First-principles data

| Formula | System | Functional | Remark | Result |
|---|---|---|---|---|
| amorphous 2:3:1 indium-gallium-zinc oxide | O atom (neighbours Ga at 1.85 Å (which has 4 O), In at 2.09 Å (5 O), In at 2.14 Å (4 O); 2.57 Å from the defect) at an O vacancy (charge +2; the missing O was bonded to 3 In; nearest metals In at 2.2 Å, In at 2.4 Å, In at 2.7 Å, Ga at 2.8 Å and Zn at 3.3 Å) | r²SCAN with a full core hole | such values missed their lab check; a learned potential made the glass | shift of the onset of the O K-edge absorption (relative to the same atom without the defect) -0.08 eV; shift of the centroid of the O K-edge absorption (relative to the same atom without the defect) -0.27 eV |
| indium zinc oxide (amorphous, 5 In per 1 Zn) | O atom (neighbours In at 2.08 Å (which has 5 O), In at 2.09 Å (5 O), Zn at 2.18 Å (5 O), In at 2.38 Å (5 O); 1.88 Å from the defect) at an O vacancy (charge +2; the missing O was bonded to 2 In and 1 Zn; nearest metals Zn at 2.3 Å, In at 2.3 Å, In at 2.5 Å, Zn at 3.0 Å and Zn at 3.1 Å) | LAK with a full core hole on r²SCAN geometries | such values missed their lab check; a learned potential made the glass | shift of the onset of the O K-edge absorption (relative to the same atom without the defect) 0.42 eV; shift of the centroid of the O K-edge absorption (relative to the same atom without the defect) -0.19 eV |
| amorphous In-Ga-Zn oxide (In:Ga:Zn = 1:4:1) | O atom (of a hydroxyl; neighbours Ga at 1.87 Å (which has 5 O), Ga at 1.98 Å (5 O); H at 0.964 Å; 0.96 Å from the defect) at interstitial H (charge +1; as a hydroxyl; nearest metals Ga at 2.5 Å, Ga at 2.5 Å, Ga at 2.8 Å, Ga at 2.8 Å and In at 3.0 Å) | r²SCAN with a full core hole | such values missed their lab check; a learned potential made the glass | shift of the onset of the O K-edge absorption (relative to the same atom without the defect) 1.82 eV; shift of the centroid of the O K-edge absorption (relative to the same atom without the defect) 0.81 eV |
| amorphous In-Zn oxide (In:Zn = 2:1) | O atom (neighbours Zn at 2.04 Å (which has 4 O), In at 2.17 Å (5 O), In at 2.18 Å (5 O), In at 2.50 Å (5 O); 2.21 Å from the defect) at an O vacancy (charge +2; the missing O was bonded to 3 In and 1 Zn; nearest metals Zn at 2.1 Å, In at 2.4 Å, In at 2.5 Å, In at 3.0 Å and Zn at 3.7 Å) | LAK with a full core hole on r²SCAN geometries | such values missed their lab check; a learned potential made the glass; includes a lasting rearrangement of the glass | shift of the onset of the O K-edge absorption (relative to the same atom without the defect) -0.06 eV; shift of the centroid of the O K-edge absorption (relative to the same atom without the defect) -0.13 eV |
| indium zinc oxide (amorphous, 1 In per 3 Zn) | O atom (neighbours Zn at 1.95 Å (which has 4 O), Zn at 2.05 Å (5 O), In at 2.14 Å (4 O), In at 2.27 Å (6 O); 1.93 Å from the defect) at an O vacancy (charge +2; the missing O was bonded to 1 In and 3 Zn; nearest metals Zn at 2.3 Å, In at 2.3 Å, Zn at 2.6 Å, Zn at 2.7 Å and Zn at 2.7 Å) | r²SCAN with half a core hole | such values missed their lab check; a learned potential made the glass | shift of the onset of the O K-edge absorption (relative to the same atom without the defect) -0.27 eV; shift of the centroid of the O K-edge absorption (relative to the same atom without the defect) -0.29 eV |
| amorphous InGaZnO4 | O atom (neighbours Ga at 1.84 Å (which has 4 O), Zn at 2.02 Å (4 O), In at 2.11 Å (5 O); 3.22 Å from the defect) at an O vacancy (charge +2; the missing O was bonded to 4 Zn; nearest metals Zn at 2.3 Å, Zn at 2.4 Å, Zn at 2.4 Å, Zn at 3.3 Å and Zn at 3.4 Å) | r²SCAN with half a core hole | such values missed their lab check; a learned potential made the glass | shift of the onset of the O K-edge absorption (relative to the same atom without the defect) -0.75 eV; shift of the centroid of the O K-edge absorption (relative to the same atom without the defect) 0.02 eV |
| indium gallium oxide (amorphous, 1 In per 2 Ga) | O atom (neighbours Ga at 1.91 Å (which has 4 O), Ga at 1.95 Å (4 O), In at 2.15 Å (5 O); 1.7 Å from the defect) at an O vacancy (charge +2; the missing O was bonded to 1 In and 2 Ga; nearest metals Ga at 1.8 Å, In at 2.1 Å, Ga at 2.6 Å, Ga at 3.2 Å and In at 3.3 Å) | r²SCAN with a full core hole | such values missed their lab check; a learned potential made the glass; includes a lasting rearrangement of the glass | shift of the onset of the O K-edge absorption (relative to the same atom without the defect) -0.01 eV; shift of the centroid of the O K-edge absorption (relative to the same atom without the defect) 0.33 eV |
| amorphous Ga-Zn oxide (Ga:Zn = 5:1) | O atom (of a hydroxyl; neighbours Ga at 1.92 Å (which has 4 O), Ga at 1.95 Å (5 O); H at 0.993 Å; 0.99 Å from the defect) at interstitial H (charge +1; as a hydroxyl; nearest metals Ga at 2.3 Å, Ga at 2.4 Å, Ga at 2.7 Å, Ga at 2.9 Å and Ga at 3.0 Å) | r²SCAN with half a core hole | such values missed their lab check; a learned potential made the glass | shift of the onset of the O K-edge absorption (relative to the same atom without the defect) 1.68 eV; shift of the centroid of the O K-edge absorption (relative to the same atom without the defect) 1.38 eV |
| indium gallium oxide (amorphous, 2 In per 1 Ga) | O atom (neighbours In at 2.12 Å (which has 5 O), In at 2.13 Å (5 O), Ga at 2.20 Å (5 O), In at 2.38 Å (6 O); 2.22 Å from the defect) at an O vacancy (charge +2; the missing O was bonded to 4 In; nearest metals In at 2.2 Å, In at 2.3 Å, In at 2.3 Å, In at 2.5 Å and In at 3.6 Å) | LAK with a full core hole on r²SCAN geometries | such values missed their lab check; a learned potential made the glass | shift of the onset of the O K-edge absorption (relative to the same atom without the defect) 0.02 eV; shift of the centroid of the O K-edge absorption (relative to the same atom without the defect) -0.96 eV |
| amorphous 5:1:6 indium-gallium-zinc oxide | O atom (neighbours Zn at 1.94 Å (which has 4 O), Zn at 1.94 Å (4 O), In at 2.14 Å (6 O); 3.61 Å from the defect) at an O vacancy (charge 0; the missing O was bonded to 1 In and 3 Zn; nearest metals In at 1.8 Å, Zn at 1.9 Å, Zn at 2.1 Å, Zn at 2.7 Å and Zn at 3.7 Å) | LAK with a full core hole on r²SCAN geometries | such values missed their lab check; a learned potential made the glass | shift of the onset of the O K-edge absorption (relative to the same atom without the defect) -0.08 eV; shift of the centroid of the O K-edge absorption (relative to the same atom without the defect) 0.34 eV |
| amorphous 3:1:2 indium-gallium-zinc oxide | O atom (neighbours Ga at 1.87 Å (which has 4 O), Zn at 2.19 Å (4 O), In at 2.31 Å (5 O), In at 2.35 Å (5 O); 2.79 Å from the defect) at an O vacancy (charge +2; the missing O was bonded to 3 In and 1 Zn; nearest metals In at 2.4 Å, In at 2.4 Å, In at 2.4 Å, Zn at 2.9 Å and In at 3.2 Å) | r²SCAN with half a core hole | such values missed their lab check; a learned potential made the glass | shift of the onset of the O K-edge absorption (relative to the same atom without the defect) -0.38 eV; shift of the centroid of the O K-edge absorption (relative to the same atom without the defect) -0.42 eV |
| gallium zinc oxide (amorphous, 1 Ga per 1 Zn) | O atom (neighbours Ga at 1.87 Å (which has 4 O), Zn at 1.90 Å (3 O), Zn at 1.97 Å (4 O), Zn at 2.15 Å (4 O); 2.75 Å from the defect) at an O vacancy (charge +2; the missing O was bonded to 4 Zn; nearest metals Zn at 2.3 Å, Zn at 2.5 Å, Zn at 2.7 Å, Zn at 2.7 Å and Ga at 3.3 Å) | LAK with a full core hole on r²SCAN geometries | such values missed their lab check; a learned potential made the glass | shift of the onset of the O K-edge absorption (relative to the same atom without the defect) 0.01 eV; shift of the centroid of the O K-edge absorption (relative to the same atom without the defect) 0.10 eV |
| amorphous 2:2:1 indium-gallium-zinc oxide | O atom (of a hydroxyl; neighbours Zn at 2.04 Å (which has 5 O), In at 2.23 Å (6 O), In at 2.38 Å (7 O); H at 0.970 Å; 0.97 Å from the defect) at interstitial H (charge +1; as a hydroxyl; nearest metals In at 2.5 Å, In at 2.7 Å, In at 2.7 Å, In at 2.7 Å and Zn at 2.7 Å) | r²SCAN with a full core hole | such values missed their lab check; a learned potential made the glass; includes a lasting rearrangement of the glass | shift of the onset of the O K-edge absorption (relative to the same atom without the defect) 2.28 eV; shift of the centroid of the O K-edge absorption (relative to the same atom without the defect) 1.04 eV |
| amorphous 3:2:1 indium-gallium-zinc oxide | O atom (neighbours Ga at 1.86 Å (which has 4 O), In at 2.16 Å (5 O), In at 2.46 Å (6 O); 2.06 Å from the defect) at an O vacancy (charge +2; the missing O was bonded to 2 In and 1 Ga; nearest metals Ga at 2.1 Å, In at 2.4 Å, In at 2.4 Å, In at 3.5 Å and Ga at 3.7 Å) | r²SCAN with a full core hole | such values missed their lab check; a learned potential made the glass | shift of the onset of the O K-edge absorption (relative to the same atom without the defect) -0.67 eV; shift of the centroid of the O K-edge absorption (relative to the same atom without the defect) -0.17 eV |
| gallium zinc oxide (amorphous, 2 Ga per 1 Zn) | O atom (of a hydroxyl; neighbours Ga at 1.90 Å (which has 4 O), Ga at 1.93 Å (4 O); H at 1.000 Å; 1.0 Å from the defect) at interstitial H (charge +1; as a hydroxyl; nearest metals Ga at 2.4 Å, Zn at 2.5 Å, Ga at 2.5 Å, Ga at 2.6 Å and Zn at 3.3 Å) | r²SCAN with a full core hole | such values missed their lab check; a learned potential made the glass | shift of the onset of the O K-edge absorption (relative to the same atom without the defect) 2.30 eV; shift of the centroid of the O K-edge absorption (relative to the same atom without the defect) 1.33 eV |
| gallium zinc oxide (amorphous, 1 Ga per 5 Zn) | O atom (neighbours Zn at 1.80 Å (which has 3 O), Ga at 1.91 Å (4 O), Zn at 2.08 Å (4 O); 2.21 Å from the defect) at an O vacancy (charge +2; the missing O was bonded to 1 Ga and 3 Zn; nearest metals Ga at 2.0 Å, Zn at 2.1 Å, Zn at 2.6 Å, Zn at 2.7 Å and Ga at 3.2 Å) | r²SCAN with half a core hole | such values missed their lab check; a learned potential made the glass | shift of the onset of the O K-edge absorption (relative to the same atom without the defect) -0.12 eV; shift of the centroid of the O K-edge absorption (relative to the same atom without the defect) 0.06 eV |
| indium gallium oxide (amorphous, 1 In per 5 Ga) | O atom (neighbours Ga at 1.87 Å (which has 4 O), Ga at 1.97 Å (4 O), In at 2.27 Å (5 O), In at 2.47 Å (6 O); 1.48 Å from the defect) at an O vacancy (charge +2; the missing O was bonded to 3 Ga; nearest metals Ga at 1.6 Å, Ga at 2.0 Å, Ga at 2.1 Å, In at 2.9 Å and Ga at 3.6 Å) | LAK with a full core hole on r²SCAN geometries | such values missed their lab check; a learned potential made the glass | shift of the onset of the O K-edge absorption (relative to the same atom without the defect) 0.31 eV; shift of the centroid of the O K-edge absorption (relative to the same atom without the defect) -0.35 eV |
| amorphous 1:2:1 indium-gallium-zinc oxide | O atom (of a hydroxyl; neighbours Ga at 1.95 Å (which has 5 O), Zn at 1.97 Å (4 O); H at 0.990 Å; 0.99 Å from the defect) at interstitial H (charge +1; as a hydroxyl; nearest metals Zn at 2.2 Å, Zn at 2.6 Å, Ga at 2.7 Å, Ga at 2.8 Å and In at 2.9 Å) | LAK with a full core hole on r²SCAN geometries | such values missed their lab check; a learned potential made the glass | shift of the onset of the O K-edge absorption (relative to the same atom without the defect) 1.29 eV; shift of the centroid of the O K-edge absorption (relative to the same atom without the defect) 0.94 eV |
| In2O3 in the amorphous state | O atom (of a hydroxyl; neighbours In at 2.12 Å (which has 5 O), In at 2.19 Å (6 O); H at 0.988 Å; 0.99 Å from the defect) at interstitial H (charge +1; as a hydroxyl; nearest metals In at 2.5 Å, In at 2.6 Å, In at 2.7 Å, In at 2.8 Å and In at 3.0 Å) | LAK with a full core hole on r²SCAN geometries | such values missed their lab check; a learned potential made the glass | shift of the onset of the O K-edge absorption (relative to the same atom without the defect) 2.60 eV; shift of the centroid of the O K-edge absorption (relative to the same atom without the defect) 1.05 eV |
| indium gallium oxide (amorphous, 1 In per 1 Ga) | O atom (neighbours Ga at 1.92 Å (which has 5 O), In at 2.11 Å (5 O), In at 2.23 Å (6 O), In at 2.40 Å (4 O); 2.73 Å from the defect) at an O vacancy (charge 0; the missing O was bonded to 2 In and 1 Ga; nearest metals Ga at 1.6 Å, In at 2.0 Å, In at 2.3 Å, In at 3.6 Å and In at 3.7 Å) | r²SCAN with half a core hole | such values missed their lab check; a learned potential made the glass | shift of the onset of the O K-edge absorption (relative to the same atom without the defect) -0.75 eV; shift of the centroid of the O K-edge absorption (relative to the same atom without the defect) -0.16 eV |
| amorphous In-Ga-Zn oxide (In:Ga:Zn = 4:2:3) | O atom (neighbours In at 2.10 Å (which has 5 O), In at 2.15 Å (5 O), In at 2.21 Å (5 O), In at 2.52 Å (6 O); 2.56 Å from the defect) at an O vacancy (charge 0; the missing O was bonded to 3 In; nearest metals In at 1.5 Å, In at 2.1 Å, In at 2.5 Å, Zn at 2.8 Å and Zn at 3.3 Å) | LAK with a full core hole on r²SCAN geometries | such values missed their lab check; a learned potential made the glass | shift of the onset of the O K-edge absorption (relative to the same atom without the defect) -0.63 eV; shift of the centroid of the O K-edge absorption (relative to the same atom without the defect) 0.02 eV |
| amorphous 3:1:1 indium-gallium-zinc oxide | O atom (of those within 4 Å) whose 1s level changes most at an O vacancy (charge +2) | LAK with a full core hole on r²SCAN geometries | such values missed their lab check; a learned potential made the glass; some sites aren't minima in HSE06; some sites include a lasting rearrangement of the glass | shift of the onset of the O K-edge absorption (relative to the same atom without the defect, mean over 34 sites) -0.14 eV; shift of the onset of the O K-edge absorption (relative to the same atom without the defect, lowest of 34 sites) -1.42 eV; shift of the onset of the O K-edge absorption (relative to the same atom without the defect, highest of 34 sites) 0.70 eV; scatter (1σ) of the shift of the onset of the O K-edge absorption (over 34 sites) 0.41 eV; shift of the onset of the O K-edge absorption (relative to the same atom without the defect, mean over the 5 sites where it's bonded to 2 In, 1 Ga and 1 Zn) -0.06 eV |
| indium zinc oxide (amorphous, 1 In per 2 Zn) | O atom (neighbours Zn at 1.99 Å (which has 4 O), Zn at 2.09 Å (4 O), In at 2.10 Å (5 O), In at 2.25 Å (6 O); 1.68 Å from the defect) at an O vacancy (charge +2; the missing O was bonded to 2 In and 2 Zn; nearest metals Zn at 1.9 Å, In at 1.9 Å, Zn at 2.0 Å, In at 2.5 Å and Zn at 3.0 Å) | LAK with a full core hole on r²SCAN geometries | such values missed their lab check; a learned potential made the glass | shift of the onset of the O K-edge absorption (relative to the same atom without the defect) -0.76 eV; shift of the centroid of the O K-edge absorption (relative to the same atom without the defect) -0.22 eV |
| indium zinc oxide (amorphous, 1 In per 5 Zn) | O atom (neighbours Zn at 1.94 Å (which has 4 O), Zn at 1.99 Å (4 O), Zn at 2.10 Å (5 O), In at 2.15 Å (6 O); 3.1 Å from the defect) at an O vacancy (charge +2; the missing O was bonded to 4 Zn; nearest metals Zn at 2.2 Å, Zn at 2.2 Å, Zn at 2.3 Å, Zn at 2.6 Å and In at 2.9 Å) | r²SCAN with half a core hole | such values missed their lab check; a learned potential made the glass | shift of the onset of the O K-edge absorption (relative to the same atom without the defect) -0.33 eV; shift of the centroid of the O K-edge absorption (relative to the same atom without the defect) -0.03 eV |
| amorphous 10:1:1 indium-gallium-zinc oxide | O atom (neighbours Zn at 2.05 Å (which has 4 O), In at 2.21 Å (5 O), In at 2.22 Å (5 O), In at 2.27 Å (5 O); 1.64 Å from the defect) at an O vacancy (charge +2; the missing O was bonded to 2 In and 1 Zn; nearest metals Zn at 1.9 Å, In at 2.2 Å, In at 2.3 Å, In at 3.2 Å and In at 3.5 Å) | LAK with a full core hole on r²SCAN geometries | such values missed their lab check; a learned potential made the glass | shift of the onset of the O K-edge absorption (relative to the same atom without the defect) 0.01 eV; shift of the centroid of the O K-edge absorption (relative to the same atom without the defect) -0.13 eV |
| amorphous 1:3:6 indium-gallium-zinc oxide | O atom (of a hydroxyl; neighbours Zn at 1.99 Å (which has 4 O), Zn at 2.01 Å (4 O), Zn at 2.04 Å (4 O); H at 0.971 Å; 0.97 Å from the defect) at interstitial H (charge +1; as a hydroxyl; nearest metals Zn at 2.5 Å, Zn at 2.5 Å, Zn at 2.6 Å, Ga at 3.1 Å and In at 3.6 Å) | r²SCAN with a full core hole | such values missed their lab check; a learned potential made the glass; includes a lasting rearrangement of the glass | shift of the onset of the O K-edge absorption (relative to the same atom without the defect) 1.92 eV; shift of the centroid of the O K-edge absorption (relative to the same atom without the defect) 0.63 eV |
| amorphous 2:1:2 indium-gallium-zinc oxide | O atom (neighbours Ga at 1.83 Å (which has 4 O), Zn at 1.97 Å (3 O), In at 2.13 Å (4 O); 2.75 Å from the defect) at an O vacancy (charge 0; the missing O was bonded to 2 In and 1 Zn; nearest metals In at 1.7 Å, In at 1.9 Å, Zn at 2.0 Å, Zn at 2.9 Å and Ga at 3.6 Å) | r²SCAN with half a core hole | such values missed their lab check; a learned potential made the glass | shift of the onset of the O K-edge absorption (relative to the same atom without the defect) -0.70 eV; shift of the centroid of the O K-edge absorption (relative to the same atom without the defect) -0.26 eV |
| gallium zinc oxide (amorphous, 1 Ga per 2 Zn) | O atom (of a hydroxyl; neighbours Ga at 1.85 Å (which has 4 O), Zn at 2.00 Å (4 O), Zn at 2.32 Å (5 O); H at 1.002 Å; 1.0 Å from the defect) at interstitial H (charge +1; as a hydroxyl; nearest metals Zn at 2.2 Å, Ga at 2.5 Å, Zn at 2.5 Å, Zn at 2.9 Å and Ga at 3.0 Å) | LAK with a full core hole on r²SCAN geometries | such values missed their lab check; a learned potential made the glass | shift of the onset of the O K-edge absorption (relative to the same atom without the defect) 1.85 eV; shift of the centroid of the O K-edge absorption (relative to the same atom without the defect) 0.96 eV |
| amorphous In-Ga-Zn oxide (In:Ga:Zn = 1:1:2) | O atom (of a hydroxyl; neighbours Zn at 1.99 Å (which has 4 O), In at 2.27 Å (6 O), In at 2.36 Å (6 O); H at 0.967 Å; 0.97 Å from the defect) at interstitial H (charge +1; as a hydroxyl; nearest metals Zn at 2.4 Å, In at 2.6 Å, In at 2.7 Å, Zn at 2.9 Å and Zn at 3.0 Å) | r²SCAN with a full core hole | such values missed their lab check; a learned potential made the glass | shift of the onset of the O K-edge absorption (relative to the same atom without the defect) 2.10 eV; shift of the centroid of the O K-edge absorption (relative to the same atom without the defect) 0.68 eV |
| amorphous 2:1:3 indium-gallium-zinc oxide | O atom (neighbours Zn at 1.93 Å (which has 4 O), Zn at 1.96 Å (4 O), Zn at 2.00 Å (4 O), In at 2.29 Å (5 O); 2.48 Å from the defect) at an O vacancy (charge +2; the missing O was bonded to 1 In, 1 Ga and 2 Zn; nearest metals Zn at 2.1 Å, Zn at 2.1 Å, In at 2.4 Å, Ga at 2.6 Å and In at 3.0 Å) | r²SCAN with half a core hole | such values missed their lab check; a learned potential made the glass | shift of the onset of the O K-edge absorption (relative to the same atom without the defect) 0.02 eV; shift of the centroid of the O K-edge absorption (relative to the same atom without the defect) 0.07 eV |